A neutral vacant nitrogen site in rhombohedral Zr₃N in R-3c (32-atom cell, N-rich) was studied in PET-OMat-S (machine-learned potential), where its defect formation enthalpy ΔHf equals 4.06 eV. A neutral C interstitial in ScHf3Zn8 in P3m1 (36-atom cell, from the pure elements) was studied in MACE-MPA-0 (machine-learned potential), where its defect formation enthalpy ΔHf equals 0.94 eV. A neutral Ag vacancy in CaLaAgSe3 in P21/m (24-atom cell, from the pure elements) was studied in MACE-MPA-0 (machine-learned potential), where its defect formation enthalpy ΔHf equals 0.08 eV. A neutral gallium-on-indium antisite defect in hexagonal Ti₂Pd₂InGa in P-6m2 (36-atom cell, from the pure elements) was studied in PET-OMat-S (machine-learned potential), where its defect formation enthalpy ΔHf equals -0.72 eV. A neutral hydrogen interstitial defect in monoclinic La₆CO₅ in C2/m (36-atom cell, from the pure elements) was studied in GGA-PBEsol, where its defect formation enthalpy ΔHf equals -0.02 eV. A neutral Ga vacancy in LaGa2Ge2 in P-3m1 (30-atom cell, from the pure elements) was studied in HSE (remark: doubtful: it includes the strain energy of another functional's geometry), where its defect formation enthalpy ΔHf equals 0.72 eV. Within r²SCAN, a neutral O vacancy in LuScB2O6 in R-3 (40-atom cell, from the pure elements) is found to have a defect formation enthalpy ΔHf of 6.90 eV. Within r²SCAN, a neutral indium-on-platinum antisite defect in tetragonal Rh₂PtIn in I4/mmm (32-atom cell, from the pure elements) is found to have a defect formation enthalpy ΔHf of -0.73 eV. A neutral Zn vacancy (site 2 of 3) in CdHg2Zn3Te6 in Cm (36-atom cell, from the pure elements) was studied in N12 (remark: doubtful: it includes the strain energy of another functional's geometry), where its defect formation enthalpy ΔHf equals 2.13 eV. Within r2SCAN+rVV10, a neutral cadmium-on-tellurium antisite defect (next to 2 Cd and 4 Pb) in orthorhombic PbCdSTe in Pmm2 (32-atom cell, from the pure elements) is found to have a defect formation enthalpy ΔHf of 1.57 eV. A neutral titanium-on-niobium antisite defect (next to 1 Nb, 8 Ru, 1 Ta and 4 Ti) in tetragonal TiTa₂Nb₃Ru₆ in I4mm (24-atom cell, from the pure elements) was studied in GGA-PBEsol, where its defect formation enthalpy ΔHf equals -1.13 eV. A neutral germanium interstitial in monoclinic Mo₂Ge₃ in C2/m (30-atom cell, Mo-rich) was studied in MACE-MPA-0 (machine-learned potential), where its defect formation enthalpy ΔHf equals 0.80 eV. Within SOGGA, a neutral Cu-on-Hf antisite in KCuHfS3 in Cmcm (36-atom cell, from the pure elements) (remark: doubtful: it includes the strain energy of another functional's geometry) is found to have a defect formation enthalpy ΔHf of 6.34 eV. A neutral nickel-on-ruthenium antisite defect in orthorhombic Ru₂Co₃NiAl₆ in Pmmm (24-atom cell, from the pure elements) was studied in r²SCAN, where its defect formation enthalpy ΔHf equals 0.16 eV. A neutral vacant vanadium site in cubic VWCr₂ in Fm-3m (32-atom cell, from the pure elements) was studied in GGA-PBEsol, where its defect formation enthalpy ΔHf equals 4.57 eV. A neutral Li interstitial in SiSn in Fmmm (48-atom cell, Si-rich) was studied in GGA-PBEsol, where its defect formation enthalpy ΔHf equals -0.39 eV.